Crystal & Symmetry & Method & Longitudinal sound speed in the polycrystalline material [km s⁻¹] & Polycrystalline transverse sound velocity [km s⁻¹] & Debye temperature from elastic constants [K] \\
\hline
CoPd$_5$ & Cmmm & DFT (PBEsol) & 5.128 & 2.560 & 354.7 \\
Co$_3$Pt$_4$Ni$_2$ & C2/m & DFT (PBEsol) & 5.067 & 2.677 & 382.3 \\
YSc$_3$Al$_4$O$_{12}$ & Pm & DFT (PBEsol) & 9.056 & 5.125 & 801.4 \\
FePd6Au5 & Cmmm & r2SCAN meta-GGA & 3.868 & 1.619 & 217.2 \\
GaB$_4$As$_3$PSb & P1 & PET-OMAD-S (machine-learned potential) & 6.561 & 3.981 & 526.1 \\
Y$_3$ScGeBiTe$_2$ & Pm & DFT (PBEsol) & 4.233 & 2.437 & 268.4 \\
PdNi$_3$ & R$\bar{3}$m & r2SCAN meta-GGA & 5.678 & 2.962 & 432.9 \\
TaMoRhCo & Fmmm & DFT (PBEsol) & 5.445 & 2.607 & 362.3 \\
AlGa4NP4 & Cm & PET-MAD-S 1.6 (machine-learned potential) & 6.432 & 3.776 & 474.2 \\
NbV$_2$Ru$_6$Zn$_3$ & Immm & DFT (PBEsol) & 5.963 & 2.902 & 407.9 \\
Ni$_3$AgCu$_4$ & Pmm2 & DFT (PBEsol) & 5.290 & 2.634 & 388.6 \\
Sr$_4$Ca$_4$SiGe$_3$ & I4mm & optPBE-vdW & 4.207 & 2.436 & 254.5 \\
Sc$_2$Zr$_2$Se$_3$S$_3$ & Pm & DFT (PBEsol) & 4.585 & 2.848 & 332.9 \\
Zr$_6$C$_4$NO & C2/m & DFT (PBEsol) & 8.170 & 4.955 & 703.5 \\
MgVCo$_2$ & P4/mmm & DFT (PBEsol) & 6.078 & 3.335 & 476.7 \\
MoMn$_2$Al & P4/mmm & DFT (PBEsol) & 6.907 & 3.750 & 537.1 \\
MnAu$_5$Cu$_6$ & Immm & DFT (PBEsol) & 4.043 & 1.861 & 259.3 \\
Sr$_2$YScAu$_4$Zn$_4$ & C2/m & DFT (PBEsol) & 3.251 & 1.491 & 179.7 \\
ScInGaAlO$_6$ & R3 & r2SCAN meta-GGA & 6.874 & 3.964 & 601.8 \\
Ga$_2$In$_2$B$_2$AsSb$_5$ & Pmm2 & PET-OMAD-S (machine-learned potential) & 4.138 & 2.277 & 257.6 \\
PdPt$_3$Se$_8$ & R$\bar{3}$ & DFT (PBEsol) & 4.212 & 1.904 & 238.6 \\
Sc$_4$Pb$_5$Ge$_3$ & Cm & r2SCAN meta-GGA & 3.504 & 1.868 & 217.8 \\
orthorhombic Al3 Ga1 In1 Sb5 & Imm2, no. 44 & DFT (PBEsol) & 4.258 & 2.382 & 253.9 \\
Nb2Fe & I4/mmm & DFT (PBEsol) & 5.417 & 2.226 & 302.5 \\